DFT results

With r²SCAN+D3(BJ), we obtain for Li$_{\mathrm{i}}^{×}$ in ZrTi$_{2}$Sn$_{2}$S$_{10}$ (P3m1, no. 156) (45-atom host supercell) a largest shift of a host atom of 0.233 Å. With DFT (r2SCAN), we obtain for N$_{\mathrm{i}}^{×}$ in Ta$_{5}$Cu$_{4}$Ge$_{4}$ (P$\bar{1}$, no. 2) (26-atom host supercell) a largest shift of a host atom of 0.199 Å. Calculations on Xe$_{\mathrm{i}}^{×}$ in PdZn$_{2}$F$_{6}$ (P$\bar{3}$1m, no. 162) (27-atom host supercell) with DFT (r2SCAN) yield a largest shift of a host atom of 3.086 Å. With DFT (r2SCAN), we obtain for a neutral Cs interstitial in CsK2CoO2 (I4/mmm) (30-atom cell) a largest shift of a host atom of 1.542 Å. With DFT (r2SCAN), we obtain for O$_{\mathrm{i}}^{×}$ in Sc$_{6}$MnAs$_{2}$ (P$\bar{6}$2m, no. 189) (27-atom host supercell) a largest shift of a host atom of 0.140 Å. With DFT (r2SCAN), we obtain for P$_{\mathrm{i}}^{×}$ in Ba$_{4}$P$_{2}$S (I4$_{1}$/amd, no. 141) (28-atom host supercell) a largest shift of a host atom of 1.016 Å. Calculations on As$_{\mathrm{i}}^{×}$ in GaAl$_{3}$As$_{4}$ (Cm, no. 8) (32-atom host supercell) with DFT (r2SCAN) yield a largest shift of a host atom of 0.907 Å. Calculations on H$_{\mathrm{i}}^{×}$ in Nb$_{2}$IrSi$_{2}$ (C2/m, no. 12) (30-atom host supercell) with DFT (r2SCAN) yield a largest shift of a host atom of 0.085 Å. Calculations on F$_{\mathrm{i}}^{×}$ in tin(II) telluride (P$\bar{3}$m1, no. 164) (36-atom host supercell) with DFT (r2SCAN) yield a largest shift of a host atom of 0.344 Å. Calculations on H$_{\mathrm{i}}^{×}$ in CaNbSi$_{2}$O$_{7}$ (C2, no. 5) (33-atom host supercell) with DFT (r2SCAN) yield a largest shift of a host atom of 0.378 Å. With DFT (r2SCAN), we obtain for a neutral C interstitial in Ti2PtCu (P4/mmm) (32-atom cell) a largest shift of a host atom of 0.084 Å. Calculations on O$_{\mathrm{i}}^{×}$ in Ca$_{2}$Zn$_{2}$In (P4/mbm, no. 127) (30-atom host supercell) with DFT (r2SCAN) yield a largest shift of a host atom of 0.332 Å. Calculations on a neutral O interstitial in IrCo3Si2 (Pmc21) (24-atom cell) with DFT (r2SCAN) yield a largest shift of a host atom of 0.701 Å. Calculations on Ni$_{\mathrm{i}}^{×}$ in Co$_{5}$NiSe$_{8}$ (I$\bar{4}$m2, no. 119) (28-atom host supercell) with DFT (r2SCAN) yield a largest shift of a host atom of 0.200 Å. With DFT (r2SCAN), we obtain for N$_{\mathrm{i}}^{×}$ in Hf$_{6}$NbC$_{7}$ (R$\bar{3}$m, no. 166) (42-atom host supercell) a largest shift of a host atom of 0.584 Å. Calculations on a neutral Ca vacancy (10-fold site) in SrCa3Rh (P-1) (30-atom cell) with DFT (r2SCAN) yield a largest shift of a host atom of 0.599 Å. With DFT (r2SCAN), we obtain for Te$_{\mathrm{i}}^{×}$ in MgCd$_{5}$Te$_{6}$ (R3, no. 146) (24-atom host supercell) a largest shift of a host atom of 1.686 Å. With hybrid DFT (HSE06), we obtain for H$_{\mathrm{i}}^{×}$ in Ga$_{4}$Al$_{3}$P$_{3}$As$_{4}$ (Cm, no. 8) (28-atom host supercell) a largest shift of a host atom of 0.497 Å. Calculations on Pt$_{\mathrm{i}}^{×}$ in HfTa$_{2}$Pt$_{2}$S$_{10}$ (P$\bar{1}$, no. 2) (30-atom host supercell) with r²SCAN+D3(BJ) yield a largest shift of a host atom of 0.318 Å. With r²SCAN+D3(BJ), we obtain for a neutral vanadium self-interstitial in Mo$_{3}$VS$_{6}$Se$_{2}$ (Cm, no. 8) (24-atom host supercell) (remark: doubtful: the cells may differ in a second way, such as a distortion that only some of them made, so their differences needn't come from the stated change) a largest shift of a host atom of 0.932 Å. With DFT (r2SCAN), we obtain for Fe$_{\mathrm{i}}^{×}$ in ZrFe$_{3}$Ge$_{2}$ (P6$_{3}$/mmc, no. 194) (36-atom host supercell) a largest shift of a host atom of 0.243 Å. Calculations on B$_{\mathrm{i}}^{×}$ in Ti$_{2}$Ni$_{9}$Sb (P4/mmm, no. 123) (48-atom host supercell) with DFT (r2SCAN) yield a largest shift of a host atom of 0.173 Å. Calculations on a neutral W interstitial in WSi4C5 (R3m) (40-atom cell) with DFT (r2SCAN) yield a largest shift of a host atom of 0.270 Å. With DFT (r2SCAN), we obtain for a neutral Xe interstitial in Sr3Bi2 (R-3c) (30-atom cell) a largest shift of a host atom of 0.495 Å.